| Formula | Symmetry | Method | Result |
|---|---|---|---|
| rhombohedral CaTi3N4 | R-3m | a learned potential | height above the crystal of the lowest other structure that a search finds, as a learned potential, and not DFT, relaxes both 29 meV per atom |
| Nb5V4O12 | Pm | r2SCAN+U | volume 11.6 Å³/atom |